Calculated properties

OPYZn (space group No. 166); r2SCAN; formation enthalpy -2.09 eV per atom
Tl5Sb10As3S22 (space group P1); DD-r2SCANH with spin-orbit coupling; calculated band gap 2.19 eV
Mg<sub>2</sub>O<sub>3</sub>Zn (space group No. 164); r2SCAN; κ<sub>L</sub> along the highest-κ direction at room temperature (r2SCAN, BTE) 14.34 W/m-K
Hg<sub>5</sub>Pb (space group No. 59), wavelength: 532, thickness: 10; PBEsol, for the best-conducting or the mean polarisation; energy ħω_pl of the lowest plasma resonance (highest-conductivity or mean polarisation) 9.06 eV